Simulation summary

DFT-PBEsol predicts that ScYN₂ in C2/m, monoclinic has a lowest ω_opt(Γ) (< 0 if imaginary) of 103.6 cm-1.
PBE+D3(BJ) gives WCu₂S₂Se₂ in Fmm2, orthorhombic a lowest ω_opt(Γ) (< 0 if imaginary) of 73.48 cm-1.